Computed values

Q: What does HSE06 give for the (100) surface plane of Ti2Ta2Zn (space group Fmmm) (t_film = 6.9 Å)?
A: The calculated band gap E_g is 0.00 eV.

Q: What does r2SCAN+rVV10 give for a neutral Pd-on-Si antisite (site 3 of 4) in Hf2PdNiSi4 (space group Pm) (32-atom cell, from the pure elements)?
A: The formation enthalpy is 0.32 eV.

Task: estimate the r²SCAN result for the (110) surface of AuAg4 (space group I4/m) (13.6 Å film).
Answer: vacuum work function 4.09 eV

Q: What does PBEsol+DMFT give for Hf12NiPd11Ga12 (space group P3)?
A: The largest screened d-shell local moment in the paramagnetic phase is 0.056 Bohr magnetons and the maximum equal-time d-shell moment is 1.055 Bohr magnetons.